{"formula": "rhombohedral In3Ga3PAs5", "sg": "R3", "case": "neutral phosphorus-on-indium antisite (site 2 of 3), 24-atom simulation cell", "xc": "r²SCAN", "calculated HOMO-LUMO energy gap ΔEHL [eV]": 0.000}
{"formula": "Al2B2N2AsP", "sg": "P-6m2", "case": "Se substituting for P, 1 in 4", "xc": "PBE+D4", "calculated HOMO-LUMO energy gap ΔEHL [eV]": 0.000}
{"formula": "trigonal GeBiSb3Te7", "sg": "P3m1", "case": "neutral vacancy on the tellurium sublattice (site 2 of 7), 36-atom simulation cell", "xc": "rev-vdW-DF2", "calculated HOMO-LUMO energy gap ΔEHL [eV]": 0.194}
{"formula": "Pb5Sn2S4Se3", "sg": "Imm2", "case": "P substituting for S (site 3 of 4), 25% P", "xc": "r²SCAN", "calculated HOMO-LUMO energy gap ΔEHL [eV]": 0.000}
{"formula": "tetragonal Rb2Hf2O5", "sg": "P4/mmm", "case": "strontium dopant on a rubidium site (20-fold site), site fraction 1/8", "xc": "PBE", "calculated HOMO-LUMO energy gap ΔEHL [eV]": 0.000}
{"formula": "trigonal ordered W0.5Mo0.5S0.5Te1.5", "sg": "P3m1", "xc": "LDA", "calculated HOMO-LUMO energy gap ΔEHL [eV]": 0.126}
{"formula": "InGa4P2As3", "sg": "R3m", "xc": "PBEsol", "calculated HOMO-LUMO energy gap ΔEHL [eV]": 0.190}
{"formula": "monoclinic IrCoSi2", "sg": "P21", "xc": "LDA", "calculated HOMO-LUMO energy gap ΔEHL [eV]": 0.000}
{"formula": "trigonal In2AlAs3", "sg": "P3m1", "case": "germanium dopant on an aluminum site, site fraction 1/4", "xc": "vdW-DF-cx", "calculated HOMO-LUMO energy gap ΔEHL [eV]": 0.000}
{"formula": "trigonal Ti2ZrS6", "sg": "P-3m1", "xc": "rVV10", "calculated HOMO-LUMO energy gap ΔEHL [eV]": 0.000}
{"formula": "W2MoS4Se2", "case": "Fe substituting for W (next to 6 S) in a sheet, 25% Fe", "xc": "r²SCAN", "calculated HOMO-LUMO energy gap ΔEHL [eV]": 0.017}
{"formula": "rhombohedral ordered Ge0.9Si0.1", "sg": "R3m", "case": "neutral copper at an interstitial site, 40-atom simulation cell", "xc": "PBEsol", "calculated HOMO-LUMO energy gap ΔEHL [eV]": 0.000}
{"formula": "trigonal ordered In0.75Ga0.25Te0.5Se0.5", "sg": "P3m1", "xc": "optB86b-vdW", "calculated HOMO-LUMO energy gap ΔEHL [eV]": 0.108}
{"formula": "monoclinic GaB2P3", "sg": "P21", "case": "zinc dopant on a gallium site, site fraction 1/4", "xc": "PBE", "calculated HOMO-LUMO energy gap ΔEHL [eV]": 0.000}
{"formula": "monoclinic ordered W0.5Mo0.5O3", "sg": "Pc", "case": "chlorine dopant on an oxygen site (site 3 of 6), 8.33% Cl doping", "xc": "RPBE", "remark": "doubtful: the moment doesn't fit the electron count, so bands are partly filled on this k-mesh", "calculated HOMO-LUMO energy gap ΔEHL [eV]": 0.000}
{"formula": "orthorhombic HfPtSi", "sg": "Pnma", "case": "gold dopant on a platinum site, 25% Au doping", "xc": "r²SCAN+D3(BJ)-ATM", "calculated HOMO-LUMO energy gap ΔEHL [eV]": 0.000}
{"formula": "Sn2GeSi5", "sg": "Cm", "case": "As substituting for Si (site 8 of 10), 1 in 30", "xc": "r²SCAN", "calculated HOMO-LUMO energy gap ΔEHL [eV]": 0.000}
{"formula": "kesterite-type CZTSe", "case": "neutral copper-on-tin antisite, 32-atom simulation cell", "xc": "PBE", "calculated HOMO-LUMO energy gap ΔEHL [eV]": 0.000}
{"formula": "In2GaAs3", "sg": "P3m1", "xc": "revPBE", "calculated HOMO-LUMO energy gap ΔEHL [eV]": 0.000}
{"formula": "rhombohedral Sn2SbCl", "sg": "R-3m", "case": "tellurium dopant on an antimony site, site fraction 1/7", "xc": "PBEsol", "calculated HOMO-LUMO energy gap ΔEHL [eV]": 0.000}
{"formula": "K4ZnP2", "sg": "R-3m", "case": "Si substituting for P, 1 in 8", "xc": "HSE06", "calculated HOMO-LUMO energy gap ΔEHL [eV]": 0.769, "maximum local spin moment [μ_B]": 0.188}
{"formula": "hexagonal KSn2AsBr2", "sg": "P-6m2", "case": "neutral arsenic-on-bromine antisite, 24-atom simulation cell", "xc": "r²SCAN", "remark": "doubtful: the k-points may have missed a band edge, or a crossing of bands", "calculated HOMO-LUMO energy gap ΔEHL [eV]": 0.048}
{"formula": "monoclinic Te8I", "sg": "C2", "case": "long dopant–dopant distance", "xc": "rev-vdW-DF2", "calculated HOMO-LUMO energy gap ΔEHL [eV]": 0.000}
{"formula": "ε-iron monosilicide", "sg": "P213", "xc": "LDA", "calculated HOMO-LUMO energy gap ΔEHL [eV]": 0.129}